ordered Sn0.25Ge0.75SSe0.5Te0.5 (space group Cm) by r²SCAN+D3(BJ) (remark: doubtful: the cell and its end members may not have kept one structure) → excess enthalpy over a mechanical mixture of Pm Ge2S2SeTe and Pm Sn2S2SeTe 15.24 meV/atom